crystal & symmetry & case & method & remark & formation enthalpy [eV per atom] & lab value \\
\hline
Cs2Na2Sb2O5 & Cm & - & PBE & - & -1.5 & - \\
K3CuFeO4 & Cmcm & - & PBE+U & - & -1.5 & - \\
Ga2ScAlO6 & R3 & R3 order with 12% unlike pairs & LDA & doubtful: it includes the strain energy of another functional's geometry & -2.9 & - \\
Mg2STe & P3m1 & - & PBE+D3 & doubtful: it includes the strain energy of another functional's geometry & -1.1 & - \\
trigonal Ge2SnTa & P3m1 & - & PBE & - & 0.6 & - \\
SrCaTi2O6 & I-42m & - & BLYP & doubtful: it includes the strain energy of another functional's geometry & -3.3 & - \\
Ni-Cu-Sn compound NiCuSn$_{8}$ & C222, No. 21 & - & vdW-DF-cx & - & 0.0 & - \\
F1 O1 V1 & R$\bar{3}$m, No. 166 & - & PBEsol & doubtful: it includes the strain energy of another functional's geometry & -2.4 & - \\
rubidium tantalum niobium oxide Rb$_{2}$TaNbO$_{6}$ & Pmm2, No. 25 & - & LAK & doubtful: it includes the strain energy of another functional's geometry & -2.8 & - \\
sodium manganese vanadium oxide Na$_{2}$Mn$_{3}$VO$_{8}$ & R$\bar{3}$m, No. 166 & - & PBEsol & - & -1.9 & - \\
silver manganese fluoride Ag$_{2}$MnF$_{5}$ & C2/c, No. 15 & - & PBE+U & - & -2.0 & - \\
manganese iron silicide Mn$_{5}$FeSi$_{2}$ & Amm2, No. 38 & - & r2SCAN+rVV10 & doubtful: it includes the strain energy of another functional's geometry & -0.2 & - \\
ordered Mo$_{0.75}$W$_{0.25}$S$_{2}$ & Pmm2, No. 25 & - & LAK & doubtful: it includes the strain energy of another functional's geometry & -0.9 & - \\
Au2ZnSnS4 & I-4 & - & vdW-DF-cx & - & -0.3 & - \\
KIn2Ga & F-43m & - & WC & - & 0.0 & - \\
tin molybdenum sulfide SnMoS$_{4}$ & P$\bar{6}$m2, No. 187 & - & r2SCAN+rVV10 & - & -0.6 & - \\
Al1 C1 N2 Nb2 & I4mm, No. 107 & - & SevenNet-l3i5 (machine-learned potential) & - & -0.8 & - \\
strontium aluminum hafnium oxide SrAl$_{2}$HfO$_{6}$ & R32, No. 155 & - & r2SCAN & - & -3.3 & - \\
Li2SrTa2Te7 & I4/mmm & - & PBE & - & -0.4 & - \\
Ruddlesden-Popper Sr$_{2}$MoO$_{4}$ & - & - & PBE & - & -2.5 & - \\
MoSi2C3 & P3m1 & - & r2SCAN & doubtful: it includes the strain energy of another functional's geometry & 0.0 & - \\
Au2 Bi1 S4 Sb1 & Cc, No. 9 & - & r2SCAN & doubtful: it includes the strain energy of another functional's geometry & -0.2 & - \\
Pt6GeSi2 & P-62m & - & r2SCAN & doubtful: it includes the strain energy of another functional's geometry & -0.5 & - \\
chalcopyrite CdSnAs$_{2}$ & - & - & optB88-vdW & - & -0.1 & formation enthalpy -60.7 kJ/mol \\